First-principles data

- [Pd(OH)(H2O)3]⁺(aq), square planar, singlet: B3LYP-D4/C-PCM with no outer waters bond length R(Pd–OH) 1.950 Å, shortest Pd–OH2 bond length 2.063 Å, longest Pd–O(H2O) bond 2.107 Å